Computed values

Formula  Case  Method  Remark  EA [eV]
VSe2H  two-dimensional (2D) nanosheet, bilayer, parallel stacking, Se over V  HISS  -  4.08
Sb2SSe2  two-dimensional (2D) nanosheet  MGGAC  -  4.66
InGaSSe2  two-dimensional (2D) nanosheet, double layer, interlayer rotation 180°, Se at the Ga top site  HSE06+D3(BJ)  doubtful: the run may have ended in a false, metastable or unconverged electronic or spin state  3.63
CdBr2  two-dimensional (2D) nanosheet, double layer, interlayer rotation 180°, Br–Br eclipsed across the interface  HSE06@PBE  -  3.73
LaFI2  two-dimensional (2D) nanosheet, bilayer, parallel stacking, I over La  LDA  -  3.92
PbAt2  two-dimensional (2D) nanosheet, double layer, interlayer rotation 180°, At–At eclipsed across the interface  HISS+SOC  -  4.41
Sc2Se3  sheet, two layers, parallel, Se over Se  WC  -  4.95
Pb2Bi2S5  two-dimensional (2D) nanosheet  LDA  -  5.53